Q: What does harmonic transition-state theory on optB88-vdW//rev-vdW-DF2 give for the reaction Ru(CO)* → Ru* + CO* on Ru/Si-terminated CsCl-type RuSi(110) (remark: the same calculation in rev-vdW-DF2 missed its lab check on barriers)?
A: The log10 of the forward rate constant in s⁻¹ (200 °C) is 6.9, the log10 of the forward rate constant in s⁻¹ (300 °C) is 7.8, the log10 of the forward rate constant in s⁻¹ (400 °C) is 8.5 and the log10 of the backward rate constant in s⁻¹ (300 °C, per site at unit coverages) is 10.1.

Q: What does LAK + Boltzmann transport give for flat, uncovered (001) face of MoSi2 in the C11b structure, ending in a layer of Si atoms (as-cut d_12 = 1.29 Å, second layer (Mo), 1x1 surface unit cell) (remark: the same calculation in r2SCAN missed its lab check on pure metals)?
A: The diffuseness 1 - p of electron scattering (share of drift momentum lost, 0 if specular) is 0.000, the added resistivity times thickness per surface of a thick film is 0.01 μΩ cm nm, the diffuseness 1 - p of electron scattering (share of drift momentum lost, 0 if specular) (before relaxation) is 0.000 and the added resistivity times thickness per surface of a thick film (if it were fully diffuse) is 67.60 μΩ cm nm.